{"compound": "TiSi₂C₃", "space_group": "#44", "system": "Ga-for-Si substitution, 1 in 10", "method": "r²SCAN", "lattice parameter a [angstrom]": 3.151, "length of lattice vector b [angstrom]": 9.619, "cell length c [angstrom]": 4.512, "average of the 4 shortest interatomic distances from the doping site [angstrom]": 2.037, "volumetric strain based on volume per atom [%]": 1.294}
{"compound": "TiCo₈", "space_group": "#12", "method": "r²SCAN", "remark": "doubtful", "lattice parameter a [angstrom]": 8.347, "length of lattice vector b [angstrom]": 7.559, "cell length c [angstrom]": 3.548, "mass per unit volume [g/cm3]": 8.509, "average nearest-neighbour interatomic distance [angstrom]": 2.435, "avg. distance from Ti to its 12 NNs [angstrom]": 2.564}
{"compound": "MgZn₂O₃", "space_group": "#69", "method": "r²SCAN", "lattice parameter a [angstrom]": 4.255, "length of lattice vector b [angstrom]": 4.257, "cell length c [angstrom]": 12.74, "mass per unit volume [g/cm3]": 5.845, "average nearest-neighbour interatomic distance [angstrom]": 2.116, "avg. distance from Mg to its 6 NNs [angstrom]": 2.120}
{"compound": "Ca₃Ir₄Si₄", "space_group": "#121", "system": "Ag-for-Ir substitution, 1 in 12", "method": "r²SCAN", "lattice parameter a [angstrom]": 7.449, "cell length c [angstrom]": 7.452, "average of the 4 shortest interatomic distances from the doping site [angstrom]": 2.571, "volumetric strain based on volume per atom [%]": 1.137}
{"compound": "Ag3In4Sn", "space_group": "P3m1", "system": "Ga substituting for In (next to 3 Ag and 9 In), 1 in 16", "method": "r²SCAN", "remark": "doubtful: the cells may differ in a second way, such as a distortion that only some of them made, so their differences needn't come from the stated change", "lattice parameter a [angstrom]": 3.159, "cell length c [angstrom]": 21.10, "average of the 12 shortest interatomic distances from the doping site [angstrom]": 3.119, "volumetric strain based on volume per atom [%]": -0.333}
{"compound": "Cs₂As₃", "space_group": "#69", "method": "HSE06", "lattice parameter a [angstrom]": 9.796, "length of lattice vector b [angstrom]": 10.55, "cell length c [angstrom]": 15.91, "mass per unit volume [g/cm3]": 3.964, "average nearest-neighbour interatomic distance [angstrom]": 2.941, "avg. distance from As to its 2 NNs [angstrom]": 2.380}
{"compound": "Sr₂LaRh₄Sb₃", "space_group": "#21", "method": "PBEsol", "lattice parameter a [angstrom]": 6.426, "length of lattice vector b [angstrom]": 6.441, "cell length c [angstrom]": 10.94}
{"compound": "Ge₄SSe₃", "space_group": "#6", "method": "r2SCAN+rVV10", "lattice parameter a [angstrom]": 9.030, "length of lattice vector b [angstrom]": 3.752, "cell length c [angstrom]": 11.77}